DFT results

Within optB88-vdW, Na2In in #140 is found to have an E_f of -0.12 eV atom⁻¹.

CoCuAl2 in Fm-3m was studied in r²SCAN, where its E_f equals -0.33 eV atom⁻¹.

Ba2N in R-3m was studied in r²SCAN, where its ρλ perpendicular to the c-axis equals 27.02 10⁻¹⁶ Ω m² and its ρ0λ along c equals 216.5 10⁻¹⁶ Ω m².

Within PBE+D3, ordered K0.75Li0.25Br in #221 is found to have a bulk modulus of 17 GPa.